Calculated properties

Within PBEsol on HSE06 geometries, a Si dangling bond (backed by three O) with As in place of the Si (charge 0; 4.7 Å into the amorphous SiO2 from the interface at the Si face (0001) of 4H-SiC; nearest its centre are As at 0.0 Å, O at 1.7 Å and O at 1.8 Å) in a stack of SiO$_{2}$ on 4H-SiC(0001) and (000-1) (remark: atoms' shifts narrowly missed their lab check; one small model of the interface) is found to have an initial-state O 1s binding-energy shift caused by the defect (one atom 3.1 Å from the defect's centre) of 0.08 eV, an initial-state Si 2p binding-energy shift caused by the defect (one atom 3.2 Å from the defect's centre) of -0.03 eV, an initial-state O 1s binding-energy shift caused by the defect (one atom 3.4 Å from the defect's centre) of -0.08 eV, an initial-state O 1s binding-energy shift caused by the defect (one atom 3.5 Å from the defect's centre, the lower in value of 2 sorts there) of -0.03 eV, an initial-state O 1s binding-energy shift caused by the defect (one atom 3.5 Å from the defect's centre, the higher in value of 2 sorts there) of 0.05 eV and an initial-state O 1s binding-energy shift caused by the defect (one atom 3.6 Å from the defect's centre) of 0.05 eV.
Within PBEsol on HSE06 geometries, an O vacancy with added N (charge +3; spin moment 2 μB; 0.1 Å into the orthorhombic Hf0.5Zr0.5O2 from the interface; nearest its centre are N at 0.0 Å, O at 1.2 Å and Hf at 2.2 Å) in a stack of o-Hf$_{0.5}$Zr$_{0.5}$O$_{2}$(100)/a-SiO$_{2}$ heterostructure (remark: atoms' shifts narrowly missed their lab check; one small model of the interface; the alloy is an ordered stand-in; includes a wider rearrangement of the stack; atoms move off their sites) is found to have an initial-state O 1s binding-energy shift caused by the defect (one atom 3.0 Å from the defect's centre, the 3rd highest in value of 3 sorts there) of 0.64 eV, an initial-state O 1s binding-energy shift caused by the defect (one atom 3.0 Å from the defect's centre, the 2nd highest in value of 3 sorts there) of 0.71 eV, an initial-state O 1s binding-energy shift caused by the defect (one atom 3.0 Å from the defect's centre, the highest in value of 3 sorts there) of 1.15 eV, an initial-state Si 2p binding-energy shift caused by the defect (one atom 3.1 Å from the defect's centre) of 0.97 eV, an initial-state O 1s binding-energy shift caused by the defect (one atom 3.1 Å from the defect's centre, the lower in value of 2 sorts there) of 0.43 eV and an initial-state O 1s binding-energy shift caused by the defect (one atom 3.1 Å from the defect's centre, the higher in value of 2 sorts there) of 0.68 eV.
An O vacancy with added F (charge +1; 2.8 Å into the amorphous In3GaZn2O8 from the interface; nearest its centre are F at 0.0 Å, In at 2.1 Å and Ga at 2.2 Å) in a stack of amorphous In$_{3}$GaZn$_{2}$O$_{8}$ with an amorphous HfO$_{2}$ overlayer was studied in PBEsol on HSE06 geometries (remark: atoms' shifts narrowly missed their lab check; one small model of the interface), where its initial-state O 1s binding-energy shift caused by the defect (one atom 3.6 Å from the defect's centre) equals 0.30 eV and its initial-state Ga 2p binding-energy shift caused by the defect (one atom 3.6 Å from the defect's centre) equals 0.31 eV.
Interstitial O (charge -2; 5.8 Å into the amorphous HfO2 from the interface; nearest its centre are O at 0.0 Å, Hf at 2.0 Å and Hf at 2.0 Å) in a stack of amorphous InGaZnO$_{4}$ with an amorphous HfO$_{2}$ overlayer was studied in PBEsol on HSE06 geometries (remark: atoms' shifts narrowly missed their lab check; one small model of the interface; includes a wider rearrangement of the stack; atoms move off their sites), where its initial-state O 1s binding-energy shift caused by the defect (one atom 2.7 Å from the defect's centre) equals -0.04 eV, its initial-state O 1s binding-energy shift caused by the defect (one atom 2.9 Å from the defect's centre) equals -0.51 eV, its initial-state O 1s binding-energy shift caused by the defect (one atom 3.0 Å from the defect's centre) equals 0.92 eV, its initial-state O 1s binding-energy shift caused by the defect (one atom 3.1 Å from the defect's centre) equals -0.15 eV, its initial-state O 1s binding-energy shift caused by the defect (one atom 3.3 Å from the defect's centre, the lower in value of 2 sorts there) equals -0.79 eV and its initial-state O 1s binding-energy shift caused by the defect (one atom 3.3 Å from the defect's centre, the higher in value of 2 sorts there) equals -0.07 eV.
Within PBEsol on r2SCAN geometries, Cl on O's site (1.6 Å into the orthorhombic Hf0.5Zr0.5O2 from the electrode's outer plane that the polarization points towards; nearest its centre are Cl at 0.0 Å, Ti at 2.5 Å and Ti at 2.5 Å) in a stack of orthorhombic Hf0.5Zr0.5O2 between TiN(111) electrodes (remark: atoms' shifts narrowly missed their lab check; one small model of the interface; includes a wider rearrangement of the stack; atoms move off their sites; the stack's own moments are left out) is found to have an initial-state O 1s binding-energy shift caused by the defect (one atom 3.0 Å from the defect's centre) of 0.00 eV, an initial-state O 1s binding-energy shift caused by the defect (mean over 3 atoms 3.1 Å from the defect's centre) of 0.02 eV, an initial-state O 1s binding-energy shift caused by the defect (one atom 3.2 Å from the defect's centre) of -0.09 eV, an initial-state N 1s binding-energy shift caused by the defect (one atom 3.2 Å from the defect's centre) of 0.01 eV, an initial-state N 1s binding-energy shift caused by the defect (one atom 3.3 Å from the defect's centre) of 0.06 eV and an initial-state N 1s binding-energy shift caused by the defect (one atom 3.4 Å from the defect's centre) of 0.09 eV.
Within PBEsol on r2SCAN geometries, an O vacancy (2.0 Å into the amorphous ZrO2 from the electrode's outer plane; nearest its centre are O at 0.4 Å, Zr at 1.9 Å and Ti at 2.0 Å) in a stack of a-ZrO$_{2}$ between two TiN(001) contacts (5.2 extra O/nm²) (remark: atoms' shifts narrowly missed their lab check; one small model of the interface; includes a wider rearrangement of the stack; atoms move off their sites; the defect has rebonded away from its first site) is found to have an initial-state O 1s binding-energy shift caused by the defect (one atom 3.3 Å from the defect's centre) of 0.05 eV, an initial-state N 1s binding-energy shift caused by the defect (one atom 3.3 Å from the defect's centre) of 0.18 eV, an initial-state O 1s binding-energy shift caused by the defect (one atom 3.4 Å from the defect's centre) of -0.07 eV, an initial-state Ti 2p binding-energy shift caused by the defect (one atom 3.4 Å from the defect's centre) of 0.01 eV and an initial-state O 1s binding-energy shift caused by the defect (one atom 3.5 Å from the defect's centre) of 0.32 eV.
An O vacancy (charge +2; 1.7 Å into the amorphous SiO2 from the SiO2/Hf0.5Zr0.5O2 interface nearest the channel's lower face; nearest its centre are O at 2.4 Å, Si at 2.5 Å and O at 2.6 Å) in a stack of Hf0.5Zr0.5O2/SiO2 on Si(001) was studied in PBEsol on HSE06 geometries (remark: atoms' shifts narrowly missed their lab check; one small model of the interface), where its initial-state O 1s binding-energy shift caused by the defect (mean over 2 atoms 2.8 Å from the defect's centre) equals 0.27 eV, its initial-state Si 2p binding-energy shift caused by the defect (one atom 2.9 Å from the defect's centre) equals 0.17 eV, its initial-state O 1s binding-energy shift caused by the defect (one atom 3.0 Å from the defect's centre) equals 0.43 eV, its initial-state O 1s binding-energy shift caused by the defect (one atom 3.1 Å from the defect's centre, the lower in value of 2 sorts there) equals 0.13 eV, its initial-state O 1s binding-energy shift caused by the defect (one atom 3.1 Å from the defect's centre, the higher in value of 2 sorts there) equals 0.53 eV and its initial-state O 1s binding-energy shift caused by the defect (one atom 3.2 Å from the defect's centre) equals 0.19 eV.